With RPBE on rescaled r²SCAN geometries, we obtain for cleavage fracture on a (111) plane decorated with Sn_Cu substitutional defects in copper (Fm-3m) (Sn areal density 2.01 nm⁻², i.e. 1 per 9 in-plane primitive cells, uncharged cell, interlayer spacing 2.06 Å at the cut) (remark: not checked against measurements) a W_sep(with Sn) − W_sep(pure) per Sn atom for rigid cleavage of -0.85 eV, a σ_max of the rigid traction–separation curve (estimated at the r²SCAN peak position) of 15.7 GPa and a relative change in peak traction compared with the pure crystal, estimated at the r2SCAN peak opening of -9.5 %.